According to r2SCAN+rVV10//rev-vdW-DF2, the reaction MoO2Cl2* + Si* → MoO2Cl* + SiCl* on Si-terminated Mo5Si3(110) (remark: this method puts whole depositions too far uphill) has a reaction energy relative to isolated adsorbed species, without coadsorbate interactions of -0.62 eV.

At the HSE06-D3(BJ)//r2SCAN+rVV10 with a ωB97M-V cluster correction level, the etch step (*O)3SiF + H2(g) → (*O)2SiHF + *OH (H2 breaking the Si-O back bond) on α-cristobalite SiO2(101) surface with 4.9 single silanols/nm² (1.63 nm² cell) (remark: not checked against measurements) shows an adsorption energy E_ads before reaction (negative = exothermic) of -0.08 eV and an E_rxn (product minus isolated reactants) of 1.41 eV.

At the ωB97M-V//ωB97X-D3(BJ) level, formation of the Br⁺ fragment ion from gaseous IrBr3⁺ by neutral loss of IrBr2 (remark: not checked against measurements; a ground state's spin is unsure) shows a dissociation energy at 0 K of 4.25 eV.

At the rev-vdW-DF2//r2SCAN+rVV10 level, Cl2 adsorbed on Ge(100)-(2×1), with one H on each dimer atom (coverage 0.78 per nm², intact) (remark: not checked against measurements; at best metastable, as a reacted form is lower in r2SCAN+rVV10) shows a ΔE_ads (negative means binding) of -0.34 eV.

According to r2SCAN on HSE06 geometries, the complex formed by C incorporated on the Al sublattice and interstitial O (C_Al–O_i) in corundum (aluminum oxide) (charge 0, spin 1/2, about C1 symmetry, nucleus: Al with 6 O at 1.80 to 2.02 Å, 1.86 Å from the atom with the most spin) (remark: this charge is never the stable one; the isotropic part lacks core polarization) has an isotropic ²⁷Al HFCC of -10.6 MHz and a ²⁷Al anisotropic hyperfine constant b (A∥ = a + 2b) of 0.67 MHz.

According to PBEsol + transition-state theory with r2SCAN vibrations, interstitial Al (Al_i) in orthorhombic Al3Ni (space group Pnma) (remark: the same calculation in r2SCAN missed its lab check on diffusion in compounds; its lowest form is Al on Ni's site plus Ni interstitial) has a log10 of the defect diffusion coefficient along the a axis in cm²/s at 300 °C of -7.6.

According to DFT (r2SCAN), orthorhombic Cu2SnTe3 (space group Imm2) (r2SCAN structure, axes a < c < b) (remark: without dispersion, so weakly bound layers or chains may lie too far apart; its Fermi surface is small, so slight doping could change this greatly; it has a gap, or nearly one, in some functional, so may be no metal) has a mean Fermi velocity v_F of 3.77 ×10⁵ m/s.

According to r2SCAN+rVV10//rev-vdW-DF2, orthorhombic Rh2Si (space group Pnma) has a formation energy from the elements of -0.75 eV/atom.